Calculated properties

## bare bixbyite-type In2O3(111), top In atom (originally bonded to 5 O) carrying 1 SCH3 (the surface has 1 H on its O atoms), 1.78 nm² surface cell
r2SCAN+rVV10 results
remark: a state may be metastable
Bader charge of the In atom: 1.82 e
total ligand charge from Bader analysis: -0.50 e
outward shift of the In atom: 0.20 Å
d_min(In–surface): 2.14 Å
number of remaining In–surface bonds: 5